Simulation summary

At the r2SCAN+rVV10 level, AgCo2InTe6 in P21 (remark: the magnetic order is undecided) shows a maximum local magnetic moment of 1.23 μ_B, a magnetization of 0.09 T, a magnitude of the spin polarisation of the Fermi-level density of states of 100 % and a min(E_non-FM) − EFM of 0.0 meV per magnetic atom.
According to r2SCAN+rVV10, Ag5TiS4 in P-1 (remark: the magnetic order is undecided) has a maximum local magnetic moment of 0.47 μ_B, a magnetization of 0.03 T, a magnitude of the spin polarisation of the Fermi-level density of states of 99 % and a min(E_non-FM) − EFM of 0.0 meV per magnetic atom.